DFT results

With RPBE, we obtain for the (10-12) facet of SnAuU [P63mc] an adsorption energy of atomic hydrogen at the GGA-RPBE level of -0.11 eV, a RPBE Ead(CO) of -0.72 eV and a difference in adsorption energy (H minus CO) calculated with the RPBE functional of 0.60 eV.
Calculations on the (010) facet of CdNi [Cmcm] with RPBE (remark: relaxed again to a volume 8% larger than its try's) yield an adsorption energy of atomic hydrogen at the GGA-RPBE level of -0.16 eV.